Simulation summary

* beta-Si3N4 (P63/m), vacancy of Si, charge -3, spin 1/2, about Cs symmetry, nucleus: N with 2 Si at 1.62 Å, 3.04 Å from the atom with the most spin, mean of 2 alike: DFT-HSE06 principal ¹⁴N hyperfine value (smallest in size) 3.36 MHz, principal ¹⁴N hyperfine value (middle in size) 3.42 MHz, principal ¹⁴N hyperfine value (largest in size) 6.91 MHz, core-polarization part of the isotropic ¹⁴N hyperfine coupling -0.97 MHz
* amorphous In-Ga-Zn-O (In:Ga:Zn = 5:1:3), In atom (neighbours O at 2.15, 2.16, 2.16, 2.19 and 2.29 Å; nearest metal In at 3.13 Å; 2.47 Å from the defect) at an O vacancy (charge +1; the missing O was bonded to 2 In, 1 Ga and 1 Zn; nearest metals Ga at 2.1 Å, In at 2.2 Å, In at 2.5 Å, Zn at 2.5 Å and In at 3.5 Å): DFT-r2SCAN (remark: not checked against measurements; a learned potential made the glass; the structure isn't a minimum in HSE06; it may ionize in a larger cell; this method's Ga and In couplings were 30 to 70% too small in two measured radicals; the isotropic part lacks core polarization; this form is never the stable one in HSE06) isotropic ¹¹⁵In hyperfine coupling 747 MHz, principal ¹¹⁵In hyperfine value (smallest in size) 728 MHz, principal ¹¹⁵In hyperfine value (middle in size) 729 MHz, principal ¹¹⁵In hyperfine value (largest in size) 783 MHz
* vacuum-separated HfO2 (011) slab containing 8 cation planes and constructed from the non-centrosymmetric orthorhombic structure (space group Pca2_1), polar axis c, with 2 × (OH⁻ added on the positive face and H⁺ added on the negative face) per 37 Å² cell: r2SCAN+rVV10 (remark: not checked against measurements; it may have no barrier to the lower form; only metastable) mean bond length in cation layer 7 (counted from the polarization's positive face) 2.119 Å, mean bond length in cation layer 8 (counted from the polarization's positive face) 2.074 Å
* InGaZnO4 in a low-density amorphous state at 5.53 g/cm³, Zn atom (bonded to 5 O; 3.97 Å from the defect) at interstitial H (charge -1; as H on metal; nearest metals In at 1.9 Å, In at 2.3 Å, Ga at 3.2 Å, In at 3.2 Å and In at 3.3 Å): LAK on r2SCAN geometries (remark: such values missed their lab check; a learned potential made the glass; usually not the lowest form at this charge) quadrupole coupling C_Q of ⁶⁷Zn 17.5 MHz
* layered hexagonal (held flat) GaN with Yb on 33.3% of the cation sites, stress-free, one quasi-random Ga32Yb16N48 cell: HSE06 on r2SCAN+rVV10 geometries (remark: this method missed its lab check; 4f levels left out) computed band gap (counting any defect levels) 2.25 eV
* InF3(01-12), reaction In* + 3 F* + 3 HBr(g) → In vacancy + InBr3(g) + 3 HF(g) at a top In atom (originally bonded to 6 F), 1.17 nm² cell: r2SCAN+rVV10 (remark: this method missed its lab check on which materials etch) overall reaction energy per atom removed 2.57 eV
* gas-phase reaction e + RhBr → Rh⁺ + Br + 2e: B2GP-PLYP-D3(BJ)//ωB97X-D3(BJ) (remark: not checked against measurements; includes a large, rough spin-orbit shift; an atom's spin-orbit lowering may be too small) thermochemical threshold energy at 0 K 10.46 eV
* h-BN-like GaN with 8.33% Sc substitution on the cation sublattice, layers constrained to be planar, clamped to the wurtzite phase's (0001) plane at -1% biaxial strain, one quasi-random Ga44Sc4N48 cell: DFT (LDA) (remark: not checked against measurements) energy relative to the wurtzite film 569.8 meV per formula unit
* transfer of a single chlorine atom from adsorbed Al(CH3CH(CH2)CH3)Cl2 to the aluminum-terminated Al3Ti(110) surface leaving adsorbed Al(CH3CH(CH2)CH3)Cl: harmonic transition-state theory on r2SCAN+rVV10//rev-vdW-DF2 (remark: the same calculation in rev-vdW-DF2 missed its lab check on barriers) log10 of the forward rate constant in s⁻¹ (200 °C) 10.3, log10 of the forward rate constant in s⁻¹ (300 °C) 10.8, log10 of the forward rate constant in s⁻¹ (400 °C) 11.1, log10 of the backward rate constant in s⁻¹ (300 °C, per site at unit coverages) 12.2, log10 of the reaction probability per collision from the gas (300 °C) 0.0
* adatom on Mo(110), reaction Mo(acac)2* → Mo(acac)2(g) at the added Mo atom (originally bonded to 4 Mo), 1.75 nm² cell: RPBE//r2SCAN+rVV10 (remark: not checked against measurements; a state may be metastable) desorption energy of the etch product 3.22 eV
* wurtzite Al0.67Sc0.33N with 16.7% B on the cation sublattice, (0001) film at -3% biaxial strain, one quasi-random Al24Sc16B8N48 cell, single domain: DFT (LDA) (remark: the same calculation in r2SCAN+rVV10 missed its lab check) piezoelectric constant d33,f of a clamped film (along its normal) 6.71 pm/V
* AlN(10-10), with one OH on each top Al and one H on each top N, after adsorbing 1.1 HF per nm², 0.93 nm² cell: r2SCAN+rVV10 (remark: a rebuilt layer, which a real surface needn't reach; the starting surface has a lower form) shift of the vacuum level from the unmodified surface (against the potential deep in the slab) -0.86 eV
* pair of neutral Si and Rb atoms in vacuum, lowest electronic state found, classical scattering by the repulsive part of the potential, Rb striking Si at rest, by laboratory energy: scalar-relativistic r2SCAN (remark: not checked against measurements) nuclear stopping cross section (at 404 eV) 601 eV Å², nuclear stopping cross section (at 1213 eV) 1000 eV Å², nuclear stopping cross section (at 4043 eV) 1590 eV Å², nuclear stopping cross section (at 12130 eV) 2210 eV Å²
* AlH2(N(CH3)3) on CoAl(110), mixed Al/Co termination: rev-vdW-DF2 net Bader charge on the adsorbate 0.69 e, work function change on adsorption (one adsorbate per 0.91 nm²) -2.67 eV, highest harmonic wavenumber of the adsorbate 3045 cm-1
* amorphous indium gallium oxide with an atomic In:Ga ratio of 1:1, O atom (neighbours Ga at 1.87 Å (which has 4 O), In at 2.04 Å (4 O), In at 2.20 Å (4 O); 2.53 Å from the defect) at an O vacancy (charge 0; the missing O was bonded to 3 In; nearest metals In at 1.8 Å, In at 2.0 Å, In at 2.0 Å, Ga at 3.2 Å and In at 3.6 Å), 1 eV broadening, energy scale calibrated to ZnO's measured peak: LAK with a full core hole on r2SCAN geometries (remark: not checked against measurements; a learned potential made the glass) peak cross-section of the O K-edge absorption (1st of 3 peaks) 0.80 Mb, peak cross-section of the O K-edge absorption (2nd of 3 peaks) 0.82 Mb, peak cross-section of the O K-edge absorption (3rd of 3 peaks) 0.40 Mb
* amorphous Al2O3 surface with an OH density of 7.2 nm⁻², reaction [C6H5N]H* + HfCl4 → [C6H5N]HfCl3* + HCl at a full inhibitor layer of aniline (bound by aniline + OH* → C6H6N* + H2O; 4.5 per nm²), less one molecule per cell,, 1.11 nm² cell, gas at 10 Pa: transition-state theory on optB88-vdW//r2SCAN+rVV10 (remark: not checked against measurements; one patch of a glass that a learned potential made; the slab has a lower form; with estimated vibrations) log10 of the net rate per site in s⁻¹, ignoring competing reactions (150 °C) -6.8, log10 of the net rate per site in s⁻¹, ignoring competing reactions (250 °C) -3.7, log10 of the net rate per site in s⁻¹, ignoring competing reactions (350 °C) -3.0
* rhombohedral CaSi2 (R-3m), off-center N on the Si site, the 6c Si site whose nearest neighbor is Si at 2.38 Å: RPBE + defect scattering theory (remark: not checked against measurements) residual resistivity in the dilute limit (averaged over directions) 110 μΩ cm per at.%
* CH2CN* → CHCN* + H* on Co(0001): RPBE//rev-vdW-DF2 activation barrier from the adsorbed reactant 0.96 eV
* Si dangling bond (backed by two Si and one O) with added H near the interface of La-doped HfO2/SiO2 on Si(001), 0.5 Å into the Si from interface 1, the upper (001) face of Si against SiO2: DFT-r2SCAN (remark: one site in one model; this method missed its lab check) Si-H bond length (charge state 0) 1.485 Å, harmonic Si-H stretch wavenumber (charge state 0) 2196 cm-1, anharmonic Si-H stretch wavenumber (charge state 0) 2125 cm-1, harmonic Si-D stretch wavenumber (charge state 0) 1580 cm-1, anharmonic Si-D stretch wavenumber (charge state 0) 1543 cm-1
* the reaction MoO(NH2)Cl3* → MoOCl3* + NH2* on Mo/N-terminated β-Mo2N(001): harmonic transition-state theory on r2SCAN+rVV10//rev-vdW-DF2 (remark: the same calculation in rev-vdW-DF2 missed its lab check on barriers) log10 of the forward rate constant in s⁻¹ (200 °C) 3.8, log10 of the forward rate constant in s⁻¹ (300 °C) 5.4, log10 of the forward rate constant in s⁻¹ (400 °C) 6.6, log10 of the backward rate constant in s⁻¹ (300 °C, per site at unit coverages) 3.7
* methyl-terminated amorphous SiO2 with residual OH (2.8 Si-CH3 and 1.4 OH per nm²), a model of SiOCH, reaction O-H* + AlCl3 → O-AlCl2* + HCl at a full inhibitor layer of (dimethylamino)trimethylsilane (bound by SiMe3(NMe2) + H* → SiC3H9* + C2H7N; 0.7 per nm²), 1.45 nm² cell, gas at 10 Pa: transition-state theory on HSE06-D3(BJ)//r2SCAN+rVV10 (remark: not checked against measurements; from a constrained structure, not a true saddle; one patch of a glass that a learned potential made; the slab may have a lower form; with estimated vibrations) log10 of the net rate per site in s⁻¹, ignoring competing reactions (150 °C) -8.1, log10 of the net rate per site in s⁻¹, ignoring competing reactions (250 °C) -6.1, log10 of the net rate per site in s⁻¹, ignoring competing reactions (350 °C) -5.1
* the aqueous conversion of [Co(H2NSO3)(H2O)5]⁺ (octahedral, quartet, ligand bound by 1 amide N) to [Co(H2NSO3)(H2O)4]⁺ (octahedral, quartet, ligand bound by 1 amide N and 1 sulfuryl O), balanced by liquid water; ligand, in any protonation state: sulfamate: PBE0-D3(BJ)/SMD//B3LYP-D4 with no outer waters (remark: not checked against measurements) standard Gibbs energy change at 25 °C 12.9 kJ/mol
* C at the coincidence interface of Ir(111) with bcc Ta(110), one solute atom per 0.77 nm², matched at 6:5 surface cells, rotated by 19.5°, Ta strained by 0.8% and -1.3%: DFT-PBEsol (remark: the same calculation in r2SCAN missed its lab check; an idealized interface, with no sites tried inside the Ta; the conductor would break within itself first) Rice-Wang change in the work of separation per solute atom (negative if embrittling) (solute on the Ir fracture surface) 0.36 eV
* pristine RuAl (110) facet, F atom (in CF; bonded to C) of reacted CF3 (split into CF (on Ru) and 2 × F (on Al and Ru)), coverage 1.00 per nm²: r2SCAN ΔSCF on r2SCAN+rVV10 geometries (remark: its lab check passed, but had no case like this; other products may be lower) core-level F 1s binding energy (from the Fermi level, calibrated to one measured line) 687.75 eV
* CH3C(CH2)(CH3)NH2* → CH3C(CH)(CH3)NH2* + H* on Ru(0001): rev-vdW-DF2 C-H distance in the transition state (breaking bond) 1.64 Å, magnitude of the transition state's imaginary frequency (rigid slab) 804 cm-1, net Bader charge on the adsorbate in the transition state -0.24 e, zero-point correction to the forward barrier -0.12 eV
* amorphous TiO2 surface with an OH density of 4.1 nm⁻², tricarbonyl(trimethylenemethane)ruthenium adsorbed on a full inhibitor layer of trimethoxy(propyl)silane (bound by Si(nPr)(OMe)3 + H* → SiC5H13O2* + CH4O; 2.0 per nm²), 1.46 nm² cell: r2SCAN+rVV10 (remark: one patch of a glass that a learned potential made) shortest distance from the molecule's H to an inhibitor's O 2.47 Å, height of the precursor's Ru above the undisturbed layer's top heavy atom 0.1 Å, net Bader charge of the adsorbed molecule 0.00 e
* rock salt AlN with Ca on 25% of the cation sites and V on 12.5% of the cation sites, stress-free, one quasi-random Al30Ca12V6N48 cell: r2SCAN+rVV10 mean Bader charge of Al 2.50 e, mean Bader charge of V 1.97 e, mean Bader charge of Ca 1.42 e, mean Bader charge of N -2.16 e
* the gas-phase reaction AlMe2(OiPr) + H2O → AlMe2(OH) + iPrOH: PBE0-D3(BJ) magnitude of the transition state's imaginary frequency 945 cm-1, O-H distance in the transition state (breaking bond) 1.190 Å, Al-O distance in the transition state (breaking bond) 1.861 Å, O-H distance in the transition state (forming bond) 1.248 Å, Al-O distance in the transition state (forming bond) 1.897 Å
* NO adlayer on the Sc/Si-terminated ScSi(010) surface (c < a < b), 1.16 nm² cell: r2SCAN+rVV10//rev-vdW-DF2 (remark: not checked against measurements; the surface itself rearranges; lies above a mixture of thinner and denser layers in rev-vdW-DF2; the program warned about an electronic state) mean adsorption energy per adsorbate (negative if bound) (5.2 per nm²) -3.42 eV
* fragmentation Ta(NH3)Br4(a) → TaBr4(a) + NH3(a) on (10-11)-oriented ε-TaN with nitrogen termination: harmonic transition-state theory on RPBE//rev-vdW-DF2 log10 of the forward rate constant in s⁻¹ (200 °C) 1.6, log10 of the forward rate constant in s⁻¹ (300 °C) 3.7, log10 of the forward rate constant in s⁻¹ (400 °C) 5.1, log10 of the backward rate constant in s⁻¹ (300 °C, per site at unit coverages) -5.0
* thin-film AlN(0001) capacitor (wurtzite phase, SrO-terminated SrRuO3(001) electrodes, short-circuited), 8 cation planes thick, cubic perovskite SrRuO3 strained to fit the film, abrupt single-domain model: r2SCAN+rVV10 (remark: not checked against measurements; an electrode reconstructed; carriers spilled into the film in r2SCAN+rVV10, so barriers and fields reflect a pinned band edge, not the interface) out-of-plane zero-field polarization of the structure in the film's middle (counted from the layered hexagonal structure) 116.4 μC/cm², electric displacement field in the film's middle 104.2 μC/cm²
* (111) surface of diamond covered with hydrogen except at the reaction site, reaction C2H2(g) → C2H2* (addition to dangling bonds; one C atom bonds to the bare site) at a bare C atom, a neighbouring C bears H, 0.88 nm² cell: rev-vdW-DF2//r2SCAN+rVV10 (remark: not checked against measurements) adsorption energy before reaction (negative if bound) -0.21 eV, reaction energy (from the separated reactants to the product) -0.95 eV